- ZrSiO4 (110) surface (#141), 7.0 Å slab: rigid-ion Morse (force field) surface energy per unit area 2.3 J/m^2
- ordered Ge1.5Si1.5N4 (#146), neutral nitrogen monovacancy (next to 3 Si), supercell of 28 atoms: PBEsol mean radial displacement of the defect's first coordination shell (positive outward) -0.007 Å, displacement d_max of the most displaced host atom 0.127 Å
- PbGeSi6C6Sn2 (#6): r²SCAN formation energy from the elements 0.4 eV atom⁻¹
- Ni6AuCu2Sn3 (10-10) surface (#164), 7.3 Å slab: PBE density of states within about 0.2 eV of the Fermi energy 0.703 states/eV per atom